1. tetragonal W2B in No. 140: DFT (PBEsol) shear modulus μ 165 GPa, Young's modulus E 428 GPa
2. orthorhombic Mn2GeVTe2 in No. 63, (100) face: r²SCAN+rVV10 E_vac − E_F 4.52 eV
3. Ga3AlO6 in C2/c: r2SCAN meta-GGA enthalpy of formation -2.38 eV per atom
4. monoclinic Tl4O(CO3) in No. 8: r2SCAN meta-GGA enthalpy of formation -0.99 eV per atom
5. cubic Y8CoPd7Sb8 in No. 216, double counting: fixed, bands: pbesol, kelvin: 600: PBEsol+DMFT at 600 K with a fixed double counting, paramagnetic band gap of the paramagnetic state from DMFT 0.0 eV, DMFT quasiparticle mass enhancement m*/m_b 1.28, DMFT-calculated electronic heat capacity coefficient per f.u. 20.8 mJ/(mol K²), maximum persistent local magnetic moment along one axis in the paramagnetic state (DMFT) 0.50 Bohr magnetons, largest instantaneous local magnetic moment along one axis from DMFT 1.40 Bohr magnetons
6. monoclinic CoSi in No. 14, (210) face, no spin: r2SCAN meta-GGA E_vac − E_F 4.87 eV; vs lab value: CoSi (P213): work function = 4.87 eV (polycrystal)
7. NaZnFeO3 in Cc: r2SCAN meta-GGA compression modulus 99 GPa
8. hexagonal PbS in No. 194: r²SCAN+rVV10 shear modulus μ 28 GPa, Young's modulus E 72 GPa; vs lab value: PbS (cubic, Fm-3m): shear modulus = 33 GPa (293 K, polycrystal average from single-crystal data); PbS (rock salt, Fm-3m): Young's modulus = 70.2 GPa (ultrasonic sound velocity)